DFT results

Crystal & Symmetry & Case & Functional & Volume per atom [Å³/atom] \\
\hline
Ga6N3P2As & P3m1, #156 & -2.4% equibiaxial strain in (0001) & DFT (PBEsol) & 15.3 \\